Calculated properties

[r2SCAN+rVV10] Bi3ScBa3 (Cmce): magnetic moment = 0.00 μB/atom
[r2SCAN meta-GGA] Ce2Ni5C3 (P4/mbm) (remark: the magnetic order is undecided): magnetic moment = 0.17 μB/atom
[r2SCAN meta-GGA] ReAl12Sr7O24Se2 (Cm): magnetic moment = 0.07 μB/atom
[r2SCAN+rVV10] beta-silicon triboride: magnetic moment = 0.00 μB/atom
[r2SCAN meta-GGA] Ag32ZrSc31 (Im-3m) (remark: the magnetic order is undecided): magnetic moment = 0.00 μB/atom
[r2SCAN+D4] Sb2OS2 (P4/nmm): magnetic moment = 0.00 μB/atom
[r2SCAN+rVV10] InMgPSe (R3m): magnetic moment = 0.00 μB/atom
[r2SCAN+rVV10] dysprosium oxysulfate (C2/c) (remark: 4f moments left out): magnetic moment = 0.00 μB/atom
[HSEsol] Sm7LaCs8Ge8Se32 (P1) (remark: 4f moments left out): magnetic moment = 0.00 μB/atom
[r2SCAN+rVV10] ordered ZnTe0.5Se0.5 (R3m): magnetic moment = 0.00 μB/atom
[r2SCAN meta-GGA] ordered NiSn0.25Ge0.75 (P2_1/m): magnetic moment = 0.00 μB/atom
[r2SCAN meta-GGA] NbTa2Ti2C5 (R3m): magnetic moment = 0.00 μB/atom